## gamma-titanium aluminide (P4/mmm)
PBEsol+DMFT results
largest screened d-shell local moment in the paramagnetic phase: 0.306 Bohr magnetons
maximum instantaneous local moment of a d shell: 1.659 Bohr magnetons

## Cr3Ru (P4/mmm), (110) surface, 4.0 Å film
PBEsol+DMFT results
largest screened d-shell local moment in the paramagnetic phase: 4.238 Bohr magnetons
maximum instantaneous local moment of a d shell: 4.345 Bohr magnetons